Relaxed structures from a DFT study of interstitial H in amorphous In-Ga-Zn oxide (In:Ga:Zn = 2:2:1)

They can include metastable forms and reference structures, such as a clean host or a free molecule. Learned potentials proposed many of the starting structures, and made any amorphous part.

A periodic cell (Ga28In28O98Zn14), relaxed in r2SCAN:
168
Lattice="12.9176 0 0 0 12.9176 0 0 0 12.9176" pbc="T T T"
O 7.677 8.098 0.15
O 3.989 0.674 0.222
O 1.677 11.622 0.178
Ga 8.423 11.671 0.211
In 1.873 0.81 0.299
Ga 1.457 6.785 0.375
Ga 9.353 3.615 0.458
O 4.107 3.775 0.539
In 4.467 5.84 0.574
O 1.124 2.691 0.747
In 9.151 6.67 0.747
O 7.656 0.306 0.777
O 1.913 8.524 0.822
O 9.679 10.631 1.046
In 12.376 4.015 1.084
O 12.63 6.332 1.133
Ga 11.493 11.043 1.054
O 10.904 2.437 1.165
O 11.737 12.846 1.15
Ga 3.716 9.199 1.264
O 10.3 4.95 1.486
O 4.87 7.754 1.532
O 4.596 10.98 1.53
O 7.991 3.075 1.634
O 2.462 5.788 1.663
Ga 6.645 8.079 1.695
In 2.563 3.667 1.924
Zn 2.788 11.619 2.086
O 7.546 6.522 2.273
O 10.183 7.766 2.321
O 1.897 0.279 2.425
Zn 1.024 9.076 2.486
Zn 9.169 9.415 2.479
O 12.365 10.238 2.491
In 7.559 1.27 2.623
O 7.212 9.555 2.608
In 6.933 4.404 2.777
O 5.027 5.128 2.764
Ga 11.735 6.88 2.758
O 0.541 4.294 2.891
O 2.786 9.821 2.874
O 5.708 0.395 2.964
In 11.338 1.208 2.963
In 5.965 11.239 3.102
O 9.366 0.547 3.361
Zn 10.056 4.502 3.359
O 3.188 2.599 3.672
O 0.294 7.674 3.69
Ga 1.904 1.265 3.923
In 1.624 6.003 3.957
O 9.857 10.485 3.987
Zn 4.995 1.75 4.052
O 10.901 2.976 4.069
Zn 8.123 6.853 4.145
O 3.312 7.248 4.117
O 6.798 2.68 4.189
O 11.473 5.677 4.177
Ga 4.795 6.199 4.239
Ga 11.763 10.68 4.164
O 0.171 1.818 4.288
O 8.376 4.872 4.259
O 11.805 12.487 4.5
Ga 12.598 3.713 4.555
O 7.411 11.723 4.571
Ga 9.18 12.167 4.587
O 6.21 7.321 4.651
In 3.452 9.241 4.838
O 4.891 10.716 4.853
O 1.448 4.276 5.231
O 9.364 7.444 5.397
O 1.534 9.781 5.439
O 1.809 0.32 5.537
Zn 3.229 3.508 5.692
O 4.491 5.072 5.726
O 11.693 9.668 5.692
Ga 12.837 0.453 5.817
In 8.129 3.46 5.791
In 9.447 9.405 5.808
O 4.379 1.745 5.909
Zn 10.618 5.959 5.987
In 0.203 8.145 6.017
O 1.595 6.62 6.254
In 6.322 11.304 6.272
O 12.01 4.193 6.43
Ga 6.203 7.919 6.383
O 9.533 11.833 6.351
O 9.397 2.085 6.72
O 4.43 8.468 6.738
O 7.372 9.35 6.656
O 6.859 0.379 7.048
O 9.297 4.843 7.015
Ga 1.362 10.613 7.082
In 3.074 0.586 7.162
O 12.147 1.466 7.219
Ga 5.714 1.84 7.207
O 6.462 3.505 7.196
O 0.008 11.86 7.204
Ga 10.949 2.951 7.302
Ga 5.451 5.066 7.319
O 6.803 6.389 7.279
O 11.737 7.071 7.273
In 0.951 4.744 7.376
Zn 11.121 11.155 7.389
O 2.591 3.35 7.59
O 2.904 11.417 7.616
In 3.058 7.188 7.729
In 8.921 0.353 7.85
O 9.995 9.606 7.863
O 1.264 8.943 7.966
O 5.703 10.944 8.209
Ga 8.318 5.786 8.258
Ga 10.659 7.965 8.426
O 4.659 1.105 8.542
O 4.53 5.924 8.625
O 1.779 0.952 8.766
O 8.984 7.384 8.835
In 7.971 9.447 8.764
In 3.974 10.186 8.899
O 10.685 12.422 8.902
O 1.644 6.193 8.952
O 8.057 11.546 9.034
In 12.578 0.377 9.054
O 10.694 3.289 9.118
In 6.227 12.712 9.274
Ga 2.243 2.765 9.385
O 0.584 3.667 9.35
O 7.99 1.35 9.528
O 7.82 4.71 9.682
In 0.666 7.861 9.741
O 3.744 8.293 9.663
Zn 8.895 3.065 9.785
O 11.638 8.482 9.909
Zn 5.37 7.019 10.072
O 6.605 8.627 10.131
Ga 2.402 12.78 10.228
Zn 9.564 11.614 10.252
O 0.751 11.903 10.321
Ga 12.051 3.292 10.398
O 3.778 11.611 10.441
O 3.313 3.768 10.502
Zn 2.36 5.405 10.659
O 12.169 1.484 10.853
O 9.166 9.725 10.895
O 1.542 9.262 11
O 5.902 0.262 11.229
O 2.399 1.429 11.171
Ga 7.01 4.738 11.394
O 0.707 6.497 11.512
Ga 3.152 8.509 11.459
Ga 10.77 9.015 11.481
O 6.348 3.026 11.635
O 5.738 6.01 11.701
Ga 7.437 9.203 11.668
In 7.596 1.319 11.77
O 9.348 2.509 11.838
Ga 0.793 10.743 11.769
In 4.333 2.397 11.874
O 11.75 4.236 11.943
O 9.454 12.598 11.859
Zn 11.818 6.147 12.049
O 3.127 6.736 12.037
O 10.471 7.416 12.23
O 11.956 10.252 12.315
O 4.239 9.584 12.387
O 6.954 10.814 12.398
In 4.877 11.758 12.43
In 10.918 1.081 12.452
O 8.397 5.034 12.568

A periodic cell (Ga28HIn28O98Zn14, charge +1), relaxed in r2SCAN:
169
Lattice="12.9176 0 0 0 12.9176 0 0 0 12.9176" pbc="T T T"
O 3.797 0.518 0.149
O 7.711 8.099 0.124
O 0.87 11.382 0.228
Ga 8.496 11.662 0.24
Ga 1.46 6.767 0.407
Ga 9.296 3.583 0.46
In 1.404 0.443 0.627
O 4.043 3.722 0.569
In 4.464 5.829 0.641
In 9.162 6.641 0.736
O 7.577 0.235 0.802
O 1.985 8.505 0.769
O 0.995 2.493 0.864
Ga 11.814 11.101 0.912
O 11.913 0.059 1.118
O 10.803 2.421 1.13
In 12.317 3.97 1.073
O 12.632 6.311 1.11
O 9.871 10.812 1.079
Ga 3.773 9.309 1.338
O 10.278 4.915 1.461
O 4.915 7.795 1.514
O 4.827 11.044 1.506
O 7.918 2.996 1.592
O 2.462 5.744 1.695
Ga 6.694 8.066 1.681
In 2.458 3.584 1.899
Zn 4.022 12.836 1.992
O 7.583 6.508 2.269
O 10.231 7.767 2.259
Zn 1.152 9.242 2.447
Zn 9.334 9.466 2.361
O 2.193 0.115 2.544
O 12.389 10.223 2.467
In 7.537 1.212 2.645
O 7.363 9.499 2.603
In 6.976 4.395 2.738
O 5.078 5.134 2.739
Ga 11.794 6.933 2.733
O 0.522 4.276 2.836
In 11.328 1.225 2.933
O 2.928 9.784 2.902
O 5.581 0.389 3.012
In 6.091 11.089 3.155
O 9.379 0.558 3.334
Zn 10.091 4.547 3.358
O 0.367 7.713 3.636
O 3.19 2.581 3.674
In 1.656 6.019 3.867
Ga 1.947 1.2 3.964
O 10.939 2.99 4.02
O 9.85 10.477 3.986
Zn 5.028 1.855 4.146
O 11.505 5.715 4.135
Zn 8.119 6.848 4.145
Ga 11.763 10.661 4.118
O 0.203 1.767 4.233
O 6.826 2.642 4.171
O 8.388 4.846 4.246
Ga 4.837 6.185 4.234
O 3.349 7.209 4.161
Ga 12.632 3.693 4.507
O 7.426 11.898 4.533
O 11.762 12.475 4.481
Ga 9.246 12.18 4.576
O 6.225 7.335 4.663
In 3.484 9.231 4.828
O 5.033 10.608 4.895
O 1.435 4.313 5.164
O 9.363 7.404 5.406
O 1.59 9.796 5.486
O 1.812 0.335 5.61
Zn 3.213 3.54 5.632
O 11.714 9.637 5.641
O 4.558 5.02 5.689
Ga 12.828 0.422 5.785
In 8.134 3.447 5.785
In 9.474 9.368 5.772
Zn 10.628 5.926 5.944
O 4.359 1.738 5.956
In 0.249 8.14 5.955
O 1.638 6.625 6.265
In 6.419 11.336 6.286
O 11.991 4.174 6.369
Ga 6.205 7.941 6.394
O 9.502 11.81 6.35
O 9.404 2.054 6.678
O 7.394 9.365 6.662
O 4.44 8.475 6.812
O 9.303 4.814 7.015
O 6.864 0.415 7.054
Ga 1.329 10.574 7.142
In 3.121 0.499 7.207
O 12.152 1.467 7.173
Ga 5.71 1.864 7.236
O 6.484 3.51 7.198
O 11.795 7 7.206
O 12.89 11.845 7.168
Ga 10.935 2.949 7.265
In 0.891 4.841 7.295
Ga 5.458 5.068 7.312
O 6.797 6.396 7.285
Zn 11.095 11.133 7.381
O 2.603 3.506 7.51
In 8.912 0.351 7.847
In 3.076 7.16 7.765
O 10.037 9.552 7.827
O 2.8 11.418 7.811
O 1.23 8.887 7.969
O 5.602 11.064 8.162
Ga 8.305 5.756 8.251
Ga 10.693 7.886 8.34
O 4.652 1.149 8.576
O 4.531 5.861 8.658
O 9.012 7.343 8.802
In 8.03 9.39 8.759
O 1.832 1.004 8.856
In 4.013 10.107 8.917
O 10.644 12.416 8.899
In 12.537 0.366 8.959
O 1.688 6.113 8.979
O 8.024 11.514 9.006
O 10.653 3.221 9.091
Ga 2.211 2.858 9.167
O 0.513 3.657 9.21
In 6.229 12.74 9.278
O 7.952 1.323 9.539
O 7.792 4.694 9.69
In 0.675 7.765 9.723
O 3.713 8.256 9.749
Zn 8.853 3.05 9.782
O 11.635 8.343 9.852
Zn 5.328 7.007 10.114
O 6.566 8.625 10.091
O 0.659 11.744 10.065
Ga 2.302 12.614 10.177
Ga 12.029 3.305 10.327
Zn 9.519 11.596 10.258
O 3.74 11.572 10.47
O 3.078 3.491 10.641
Zn 2.364 5.329 10.72
O 12.226 1.483 10.81
O 9.119 9.665 10.792
O 1.503 9.203 10.961
O 5.828 0.3 11.244
H 0.954 1.32 11.216
Ga 6.973 4.709 11.402
Ga 10.682 8.877 11.365
O 1.834 0.961 11.494
O 0.729 6.438 11.522
Ga 0.545 10.624 11.529
Ga 3.071 8.481 11.585
Ga 7.427 9.17 11.626
O 6.3 2.993 11.664
O 5.698 5.968 11.724
In 7.579 1.295 11.792
O 9.315 2.515 11.799
O 9.425 12.645 11.839
O 11.787 4.184 11.909
In 4.316 2.316 11.975
Zn 11.84 6.109 12.037
O 3.132 6.663 12.062
O 10.412 7.29 12.134
O 11.739 10.201 12.102
O 7.045 10.82 12.324
In 4.962 11.64 12.335
In 10.903 1.115 12.404
O 4.201 9.61 12.419
O 8.328 5 12.605

A periodic cell (Ga28HIn28O98Zn14, charge +1), relaxed in HSE06:
169
Lattice="12.9176 0 0 0 12.9176 0 0 0 12.9176" pbc="T T T"
O 3.992 0.57 0.042
O 7.716 8.061 0.123
O 0.822 11.376 0.246
Ga 8.513 11.671 0.233
Ga 1.448 6.783 0.411
Ga 9.273 3.573 0.46
O 4.003 3.769 0.592
In 1.209 0.445 0.717
In 4.447 5.855 0.652
In 9.16 6.623 0.728
O 7.635 0.269 0.779
O 1.982 8.517 0.757
O 0.958 2.512 0.909
Ga 11.795 11.08 0.919
O 11.9 0.063 1.132
O 10.783 2.406 1.129
In 12.286 3.97 1.09
O 12.625 6.312 1.114
O 9.877 10.831 1.102
Ga 3.777 9.327 1.329
O 10.266 4.899 1.452
O 4.921 7.808 1.491
O 4.809 11.071 1.496
O 7.898 3.017 1.603
O 2.442 5.757 1.698
Ga 6.701 8.056 1.677
Zn 4.058 0.006 1.887
In 2.428 3.602 1.917
O 10.231 7.772 2.228
O 7.59 6.5 2.268
Zn 9.315 9.466 2.361
O 2.233 0.182 2.498
Zn 1.153 9.244 2.451
O 12.39 10.234 2.481
In 7.532 1.228 2.62
O 7.34 9.5 2.596
O 5.091 5.15 2.74
Ga 11.781 6.937 2.731
O 0.504 4.299 2.84
In 6.972 4.402 2.761
O 2.938 9.758 2.903
O 5.596 0.4 2.994
In 11.293 1.222 2.957
In 6.051 11.084 3.15
O 9.349 0.555 3.354
Zn 10.089 4.542 3.358
O 0.356 7.706 3.638
O 3.189 2.593 3.67
In 1.642 6.031 3.853
Ga 1.962 1.206 3.965
O 10.96 2.99 4.006
O 9.845 10.47 3.994
O 11.478 5.725 4.126
Ga 11.753 10.675 4.124
O 0.218 1.77 4.231
Zn 5.036 1.849 4.152
O 6.836 2.641 4.175
Ga 4.827 6.173 4.246
Zn 8.105 6.836 4.151
O 3.338 7.186 4.166
O 8.389 4.833 4.253
Ga 12.648 3.687 4.507
O 7.392 11.841 4.544
O 11.794 12.487 4.47
Ga 9.192 12.155 4.565
O 6.222 7.309 4.668
In 3.48 9.204 4.824
O 5.015 10.586 4.887
O 1.441 4.344 5.152
O 9.36 7.423 5.386
O 1.597 9.775 5.484
O 1.827 0.358 5.619
Zn 3.208 3.545 5.636
O 11.721 9.648 5.64
O 4.566 5.007 5.696
Ga 12.845 0.427 5.787
In 8.138 3.449 5.795
In 9.481 9.367 5.778
Zn 10.614 5.939 5.935
O 4.35 1.732 5.959
In 0.251 8.147 5.965
O 1.633 6.638 6.297
In 6.385 11.285 6.288
O 9.525 11.824 6.327
O 12.014 4.161 6.368
Ga 6.204 7.923 6.392
O 9.42 2.067 6.675
O 7.395 9.343 6.665
O 4.435 8.43 6.767
O 6.863 0.38 7.033
O 9.296 4.821 7.01
Ga 1.344 10.578 7.123
In 3.108 0.513 7.242
O 12.176 1.46 7.189
Ga 5.716 1.842 7.215
O 6.479 3.493 7.187
O 11.786 7.013 7.183
O 12.912 11.85 7.167
Ga 10.96 2.941 7.267
In 0.896 4.857 7.289
Ga 5.464 5.062 7.315
O 6.799 6.386 7.289
Zn 11.107 11.133 7.363
O 2.567 3.493 7.509
In 8.933 0.344 7.81
In 3.085 7.172 7.775
O 10.042 9.548 7.817
O 2.824 11.415 7.76
O 1.213 8.911 7.973
O 5.61 11.003 8.175
Ga 8.308 5.756 8.253
Ga 10.697 7.887 8.331
O 4.679 1.116 8.557
O 4.534 5.871 8.648
O 9.021 7.342 8.786
In 8.031 9.375 8.755
O 1.851 1.016 8.927
O 8.062 11.489 8.949
O 10.662 12.418 8.875
In 12.544 0.356 8.971
O 1.69 6.141 8.983
In 3.973 10.167 8.967
O 10.667 3.233 9.085
Ga 2.186 2.881 9.178
O 0.507 3.691 9.225
In 6.28 12.708 9.205
O 7.996 1.315 9.49
O 7.793 4.692 9.688
In 0.684 7.787 9.722
O 3.721 8.293 9.748
Zn 8.859 3.048 9.752
O 11.639 8.316 9.848
Zn 5.332 7.014 10.123
O 6.605 8.605 10.107
O 0.659 11.776 10.115
Zn 9.525 11.594 10.228
Ga 12.028 3.308 10.332
Ga 2.283 12.668 10.294
O 3.707 11.604 10.5
O 3.055 3.505 10.649
Zn 2.348 5.354 10.728
O 12.213 1.487 10.816
O 9.133 9.657 10.783
O 1.503 9.219 10.958
O 6.012 0.115 11.17
H 0.916 1.323 11.313
Ga 6.967 4.693 11.396
Ga 10.683 8.852 11.355
O 0.728 6.464 11.529
Ga 0.527 10.617 11.544
O 1.779 0.96 11.626
O 6.288 2.963 11.63
Ga 3.064 8.494 11.594
Ga 7.463 9.151 11.636
O 5.676 5.931 11.722
In 7.582 1.279 11.75
O 9.296 2.505 11.798
O 9.462 12.619 11.826
O 11.799 4.175 11.919
In 4.301 2.409 12.002
Zn 11.845 6.099 12.044
O 3.131 6.681 12.065
O 10.403 7.268 12.122
O 11.733 10.164 12.111
In 5.017 11.63 12.318
In 10.876 1.127 12.395
O 4.192 9.63 12.414
O 7.078 10.758 12.409
O 8.318 4.987 12.597

A periodic cell (Ga28HIn28O98Zn14, charge +1), relaxed in r2SCAN:
169
Lattice="12.9176 0 0 0 12.9176 0 0 0 12.9176" pbc="T T T"
O 7.662 8.028 0.096
O 4.922 0.833 0.161
Ga 8.548 11.592 0.224
O 0.831 11.442 0.263
Ga 1.392 6.826 0.419
In 1.078 0.581 0.526
Ga 9.207 3.509 0.459
O 0.914 2.645 0.736
O 3.918 3.795 0.651
In 4.391 5.877 0.682
In 9.097 6.582 0.717
O 1.924 8.568 0.764
Ga 11.804 11.084 0.91
In 12.21 4.007 1.046
O 11.865 0.076 1.134
O 10.71 2.405 1.079
O 12.56 6.322 1.1
O 9.909 10.723 1.084
O 7.607 12.905 1.098
Ga 3.719 9.351 1.302
O 4.707 11.152 1.429
O 7.717 2.782 1.532
O 10.162 4.863 1.456
O 4.868 7.829 1.516
O 2.388 5.813 1.724
Ga 6.657 8.038 1.663
Zn 4.089 0.176 1.792
In 2.346 3.617 1.973
O 2.264 0.459 2.296
O 7.531 6.468 2.253
O 10.165 7.704 2.271
Zn 9.301 9.417 2.358
Zn 1.157 9.253 2.479
O 7.324 9.502 2.534
O 12.411 10.233 2.47
In 6.937 4.321 2.718
O 5.062 5.12 2.744
Ga 11.767 6.951 2.744
O 0.463 4.279 2.812
In 7.507 1.05 2.944
In 11.36 1.229 2.942
O 2.936 9.8 2.901
In 6.04 11.115 3.021
O 5.468 0.397 3.139
O 9.457 0.584 3.413
Zn 10.093 4.572 3.371
O 0.337 7.74 3.644
O 3.178 2.651 3.77
Ga 1.988 1.209 3.945
O 10.978 3.01 3.943
In 1.639 6.066 3.867
O 9.906 10.408 3.959
O 11.507 5.716 4.133
Zn 8.136 6.809 4.107
O 3.364 7.201 4.139
Ga 11.815 10.657 4.126
O 0.236 1.764 4.24
O 6.814 2.634 4.225
O 8.367 4.801 4.199
Ga 4.838 6.16 4.247
Zn 4.986 1.87 4.293
O 7.471 11.93 4.345
Ga 12.632 3.705 4.503
Ga 9.309 12.099 4.52
O 11.837 12.462 4.502
O 6.254 7.278 4.651
In 3.514 9.202 4.809
O 5.102 10.525 4.791
O 1.388 4.385 5.154
O 9.396 7.349 5.369
O 1.631 9.818 5.463
O 1.889 0.353 5.609
Zn 3.161 3.58 5.696
O 4.525 5.046 5.729
O 11.752 9.655 5.664
Ga 12.889 0.434 5.818
In 8.168 3.445 5.793
In 9.535 9.307 5.76
Zn 10.637 5.892 5.958
In 0.283 8.181 5.995
O 4.403 1.851 6.128
In 6.459 11.259 6.147
O 1.668 6.67 6.267
O 9.546 11.718 6.288
O 11.947 4.161 6.367
Ga 6.239 7.905 6.37
O 9.523 2.023 6.487
O 7.459 9.317 6.579
O 6.87 0.299 6.815
O 4.47 8.43 6.762
O 9.307 4.791 7.035
Ga 1.416 10.625 7.109
O 12.229 1.478 7.227
O 6.53 3.521 7.19
O 11.843 6.951 7.22
O 0.046 11.867 7.199
In 3.171 0.568 7.286
Ga 10.943 2.918 7.311
In 0.791 4.943 7.288
Ga 5.485 5.051 7.313
O 6.817 6.384 7.308
Ga 5.884 1.819 7.355
Zn 11.168 11.083 7.374
O 2.447 3.559 7.523
In 9.015 0.341 7.662
In 3.13 7.127 7.756
O 10.091 9.489 7.811
O 2.915 11.437 7.753
O 1.192 8.965 7.952
O 5.76 10.863 8.102
Ga 8.299 5.685 8.298
Ga 10.708 7.82 8.353
O 4.807 1.015 8.646
O 4.548 5.828 8.668
In 8.052 9.34 8.706
O 9.025 7.287 8.798
O 10.716 12.41 8.84
In 4.069 10.159 8.933
O 8.196 11.452 8.882
In 12.602 0.371 9.04
O 1.908 1.061 8.987
O 7.777 1.422 8.961
O 1.662 6.179 8.967
O 10.498 3.082 9.123
In 6.453 12.592 9.065
Ga 2.016 2.95 9.179
O 0.324 3.725 9.199
O 7.754 4.643 9.738
In 0.684 7.85 9.699
O 3.744 8.274 9.707
Zn 8.654 2.849 9.876
O 11.625 8.292 9.873
Zn 5.35 6.997 10.091
O 6.597 8.588 10.061
Zn 9.593 11.579 10.202
O 0.803 11.884 10.227
Ga 11.89 3.262 10.342
Ga 2.44 12.761 10.39
O 3.912 11.651 10.473
O 2.876 3.631 10.625
Zn 2.24 5.43 10.742
O 9.132 9.627 10.763
H 5.643 0.804 10.877
O 12.147 1.47 10.869
O 1.569 9.266 10.92
O 6.308 0.129 11.091
Ga 6.848 4.675 11.388
Ga 10.684 8.859 11.382
O 0.66 6.511 11.526
Ga 3.111 8.48 11.533
O 6.019 2.998 11.56
Ga 7.47 9.107 11.593
Ga 0.596 10.638 11.574
O 5.623 5.978 11.735
O 2.471 0.906 11.865
O 8.938 2.314 11.885
O 11.567 4.196 11.887
O 9.563 12.437 11.859
In 3.954 2.483 12.012
Zn 11.779 6.109 11.974
O 3.067 6.702 12.085
O 10.332 7.266 12.122
O 11.802 10.13 12.112
O 7.084 10.745 12.334
In 5.107 11.592 12.3
In 10.733 1.101 12.364
O 4.223 9.598 12.394
In 7.012 1.539 12.687
O 8.15 4.896 12.685

A periodic cell (Ga28HIn28O98Zn14, charge +1), relaxed in HSE06:
169
Lattice="12.9176 0 0 0 12.9176 0 0 0 12.9176" pbc="T T T"
O 4.917 0.824 0.138
O 7.671 8.029 0.1
Ga 8.567 11.609 0.215
O 0.81 11.462 0.255
Ga 1.389 6.838 0.421
Ga 9.19 3.505 0.458
In 1.083 0.58 0.562
O 3.885 3.808 0.646
In 4.384 5.876 0.674
In 9.099 6.576 0.712
O 0.894 2.629 0.777
O 1.929 8.569 0.777
Ga 11.803 11.095 0.914
O 7.64 0.034 1.053
O 11.863 0.089 1.147
O 10.695 2.401 1.071
In 12.195 3.993 1.051
O 12.564 6.321 1.107
O 9.91 10.743 1.098
Ga 3.723 9.327 1.312
O 10.156 4.854 1.446
O 4.728 11.132 1.444
O 7.693 2.802 1.519
O 4.878 7.813 1.502
O 2.384 5.818 1.718
Ga 6.664 8.025 1.661
Zn 4.106 0.155 1.784
In 2.323 3.629 1.967
O 7.537 6.455 2.243
O 2.279 0.436 2.309
O 10.164 7.705 2.258
Zn 9.295 9.419 2.355
Zn 1.159 9.262 2.493
O 7.309 9.49 2.54
O 12.417 10.258 2.478
In 6.936 4.323 2.723
O 5.074 5.122 2.742
Ga 11.759 6.947 2.739
O 0.452 4.292 2.801
In 7.503 1.067 2.9
O 2.954 9.769 2.918
In 11.337 1.214 2.951
O 5.494 0.386 3.122
In 6.021 11.084 3.063
O 9.424 0.578 3.427
Zn 10.09 4.556 3.359
O 0.329 7.732 3.644
O 3.155 2.656 3.742
In 1.633 6.083 3.833
Ga 1.981 1.204 3.944
O 10.994 3.001 3.921
O 9.893 10.406 3.969
O 11.485 5.713 4.12
Zn 8.125 6.792 4.109
Ga 11.796 10.675 4.125
O 0.241 1.773 4.247
Zn 4.97 1.882 4.234
O 6.811 2.625 4.211
O 8.363 4.779 4.197
O 3.361 7.18 4.158
Ga 4.837 6.146 4.253
O 7.445 11.884 4.38
Ga 12.637 3.712 4.492
Ga 9.268 12.085 4.521
O 11.838 12.479 4.492
O 6.253 7.259 4.658
In 3.52 9.178 4.828
O 5.09 10.518 4.828
O 1.388 4.434 5.13
O 9.383 7.368 5.357
O 1.658 9.791 5.5
O 1.881 0.358 5.611
O 11.756 9.657 5.647
Zn 3.141 3.596 5.678
O 4.547 5.022 5.729
Ga 12.884 0.447 5.817
In 8.166 3.434 5.791
In 9.541 9.307 5.767
Zn 10.626 5.904 5.941
In 0.283 8.188 6.022
O 4.347 1.81 6.067
In 6.453 11.25 6.181
O 1.676 6.695 6.32
O 9.561 11.721 6.281
O 11.974 4.158 6.358
Ga 6.251 7.888 6.374
O 9.53 2.042 6.495
O 7.453 9.309 6.611
O 4.48 8.387 6.748
O 6.896 0.318 6.821
O 9.3 4.788 7.014
Ga 1.395 10.627 7.121
O 12.22 1.48 7.236
Ga 5.815 1.796 7.24
O 6.52 3.477 7.171
O 11.834 6.942 7.2
O 0.046 11.886 7.183
In 3.15 0.538 7.291
Ga 10.955 2.938 7.306
In 0.796 4.966 7.283
Ga 5.505 5.032 7.312
O 6.832 6.359 7.3
Zn 11.184 11.067 7.367
O 2.441 3.589 7.512
In 9.064 0.338 7.644
In 3.168 7.102 7.77
O 10.107 9.467 7.804
O 2.885 11.43 7.785
O 1.035 9.015 7.97
O 5.715 10.943 8.111
Ga 8.314 5.676 8.293
Ga 10.726 7.806 8.354
O 4.816 1.013 8.59
O 4.581 5.827 8.666
In 8.085 9.316 8.718
O 9.041 7.273 8.789
O 10.731 12.388 8.827
O 8.189 11.412 8.862
In 12.591 0.371 9.035
O 1.917 1.077 8.99
O 1.681 6.215 8.984
In 4.071 10.22 8.987
In 6.51 12.647 9.045
O 7.939 1.327 9.056
O 10.525 3.154 9.111
Ga 2.028 2.967 9.165
O 0.348 3.757 9.202
O 7.753 4.632 9.725
In 0.691 7.869 9.708
O 3.753 8.316 9.699
Zn 8.699 2.861 9.875
O 11.623 8.237 9.891
Zn 5.364 7.01 10.101
O 6.625 8.59 10.069
Zn 9.573 11.598 10.185
O 0.787 11.913 10.243
Ga 11.912 3.283 10.333
Ga 2.413 12.796 10.422
O 3.868 11.671 10.528
O 2.887 3.635 10.615
Zn 2.239 5.437 10.748
O 12.113 1.484 10.839
O 9.148 9.622 10.768
H 5.541 0.701 10.901
O 1.568 9.28 10.928
O 6.272 0.095 11.075
Ga 6.853 4.674 11.382
Ga 10.693 8.849 11.386
O 0.672 6.53 11.54
Ga 3.11 8.491 11.533
O 6.007 3.006 11.569
Ga 7.494 9.111 11.6
Ga 0.584 10.65 11.573
O 5.626 5.969 11.737
O 2.444 0.948 11.886
O 8.935 2.313 11.891
O 11.612 4.197 11.89
O 9.605 12.428 11.858
In 3.949 2.497 12.018
Zn 11.792 6.111 11.99
O 3.078 6.718 12.084
O 10.343 7.267 12.142
O 11.806 10.119 12.12
O 7.103 10.745 12.345
In 5.12 11.565 12.319
In 10.735 1.114 12.357
O 4.218 9.599 12.405
In 7.005 1.535 12.638
O 8.169 4.9 12.658
